DFT results

Formula	Symmetry	Case	Theory	Remark	Result
GaAgPdPt	No. 99	-	DFT-r2SCAN	-	density of states within about 0.4 eV of the Fermi level 0.250 states/eV per atom
RhNb3	No. 225	-	BEEF-vdW	-	density of states within about 0.2 eV of the Fermi level 0.682 states/eV per atom; mean Fermi velocity 3.671 10⁵ m/s
β-GaSe	No. 194	B atom occupying a Ga lattice site, 1 of 16 replaced	r²SCAN+D3(BJ)	-	substitution energy 1.83 eV
CoTi3Zr3S2	No. 189	-	MACE-MPA-0 (machine-learned potential)	-	elastic constant C44 78.33 GPa; highest zone-centre vibration of the computed cell 262.5 cm⁻¹; Poisson's ratio (Hill average) 0.326; longitudinal speed of sound in a polycrystal 6.143 km/s; transverse speed of sound in a polycrystal 3.123 km/s; elastic Debye temperature 411.7 K
TiMoC	I41md	(110) surface, 6.0 Å film	DFT-HSE06	doubtful: it includes the strain energy of another functional's geometry	surface energy 3.01 J/m²
MoTaSi (100) surface	No. 62	6.8 Å thick film	DFT-r2SCAN	-	mean distance to the nearest neighbour 2.494 Å; distance between the film's outermost nuclei 5.432 Å; shortest distance between two atoms 2.374 Å
CuRuBr6	C2/m	sheet, 2 layers	mBEEF	-	theoretical band gap 0.47 eV
ZnHf2C	No. 194	P atom occupying a C lattice site, 1 of 8 replaced	DFT-PBEsol	-	density of states within about 0.4 eV of the Fermi level 0.608 states/eV per atom
VPd2Ag	P4/mmm	-	MACE-MPA-0 (machine-learned potential)	without LO-TO splitting	highest zone-center phonon 231 cm⁻¹
CrAu6In	P4/mmm	Co substituting for Cr, 1 in 4	DFT-r2SCAN	not the ground state; doubtful	substitution energy 0.72 eV
Hf7C3	No. 166	neutral Hf monovacancy (site 2 of 4), 30-atom cell, Hf-rich growth conditions	optB86b-vdW	doubtful: it includes the strain energy of another functional's geometry	formation energy 7.84 eV
GaTa4Te2Se2S4	No. 44	-	r²SCAN+SOC	-	volume 23.0 Å³ per atom
Al2Ru3Ti	-	(010) surface slab, parent-cubic {110} orientation, with a thickness of about 13 Å	WC	-	density of states within about 0.2 eV of the Fermi level 0.790 states/eV per atom
ordered Hf0.5Ti0.5NbO4	No. 25	neutral Ti antisite on the Nb site (site 1 of 2), 24-atom cell, chemical potentials of the pure elements	PET-MAD-S 1.6 (machine-learned potential)	-	formation energy -1.74 eV
Ni3CuPd4Mn	No. 42	-	DFT-PBEsol	-	density 10.48 g/cm³; mean distance to the nearest neighbour 2.531 Å; lattice constant a 3.727 Å; lattice constant b 11.05 Å; lattice constant c 11.09 Å; mean distance from Cu to its 12 nearest neighbours 2.614 Å
InZr2 (11-20) surface	No. 194	10.0 Å thick film	DFT (LDA)	doubtful: it includes the strain energy of another functional's geometry	surface energy 1.68 J/m²